Simulation summary

Q: What does r²SCAN give for LaAlIn₂O₆ in R-3, rhombohedral?
A: The lowest optical-branch frequency at the BZ center (negative for an imaginary mode) is 103.7 1/cm, the mean high-frequency relative permittivity is 3.748, the static refractive index n(0) averaged over directions is 1.936 and the refractive index difference n_e − n_o is -0.026.

Q: What does PET-MAD-S 1.6 (machine-learned potential) give for ZrSnSi₂CGe₃ in Cm, monoclinic?
A: The lowest optical-branch frequency at the BZ center (negative for an imaginary mode) is 61.33 1/cm.

Task: estimate the GGA-PBEsol result for Zn3STe2 in Imm2.
Answer: lowest optical-branch frequency at the BZ center (negative for an imaginary mode) 54.00 1/cm

Q: What does GGA-PBEsol give for SbRhF₆ in R-3, rhombohedral?
A: The lowest optical-branch frequency at the BZ center (negative for an imaginary mode) is 102.5 1/cm.

Q: What does r²SCAN give for RaTiO₃ in Pm-3m, cubic (fixed RaHfO₃ cell)?
A: The lowest optical-branch frequency at the BZ center (negative for an imaginary mode) is -429.3 1/cm, the mean high-frequency relative permittivity is 6.502, the static refractive index n(0) averaged over directions is 2.550 and the refractive index difference n_e − n_o is 0.000.

Task: estimate the r²SCAN result for ZnIn₂SnO₆ in R-3, rhombohedral.
Answer: lowest optical-branch frequency at the BZ center (negative for an imaginary mode) 106.9 1/cm, lattice thermal conductivity at 300 K, averaged over x, y and z 5.553 W/(m K), κ_L (⊥ c, 300 K) 5.522 W/(m K), phonon thermal conductivity along the c-axis at 300 K 5.614 W/(m K) and directionally averaged lattice thermal conductivity at 300 K without isotope scattering 5.575 W/(m K)

Task: estimate the PET-OMat-S (machine-learned potential) result for Cu₅Ge in R32, rhombohedral.
Answer: lowest optical-branch frequency at the BZ center (negative for an imaginary mode) 99.95 1/cm

Task: estimate the GGA-PBEsol result for ordered Sc₀.₅Al₀.₅N in R-3m, rhombohedral (at 8 gigapascals).
Answer: lowest optical-branch frequency at the BZ center (negative for an imaginary mode) 235.4 1/cm, mean high-frequency relative permittivity 8.036, static refractive index n(0) averaged over directions 2.835 and refractive index difference n_e − n_o -0.024

Task: estimate the r²SCAN result for CsAg₂F₃ in Immm, orthorhombic.
Answer: lowest optical-branch frequency at the BZ center (negative for an imaginary mode) 42.57 1/cm

Task: estimate the optB88-vdW result for HfTiAl2 in P4/mmm.
Answer: lowest optical-branch frequency at the BZ center (negative for an imaginary mode) 196.4 1/cm

Q: What does GFN1-xTB (tight binding) give for GaAl4BP6 in Cm?
A: The lowest optical-branch frequency at the BZ center (negative for an imaginary mode) is 71.62 1/cm.

Q: What does HSE give for ScInS2 in P63/mmc (-1.5% biaxial strain in the (0001) plane)?
A: The lowest optical-branch frequency at the BZ center (negative for an imaginary mode) is 31.29 1/cm.

Q: What does PET-MAD-S 1.6 (machine-learned potential) give for Ti₂VCu in P4₂/mmc, tetragonal?
A: The lowest optical-branch frequency at the BZ center (negative for an imaginary mode) is 126.8 1/cm.

Q: What does GGA-PBEsol give for ScGa₂N₃ in Imm2, orthorhombic?
A: The lowest optical-branch frequency at the BZ center (negative for an imaginary mode) is 161.8 1/cm, the mean high-frequency relative permittivity is 6.388 and the static refractive index n(0) averaged over directions is 2.527.

Task: estimate the GGA-PBEsol result for Ag2HgSnSTe3 in Cm (at 6 GPa).
Answer: lowest optical-branch frequency at the BZ center (negative for an imaginary mode) -27.47 1/cm

Task: estimate the PET-OMAD-S (machine-learned potential) result for ordered In₀.₇₅Al₀.₂₅As₀.₅Sb₀.₅ in Pmm2, orthorhombic (+1% axial strain in the [010] direction).
Answer: lowest optical-branch frequency at the BZ center (negative for an imaginary mode) 35.41 1/cm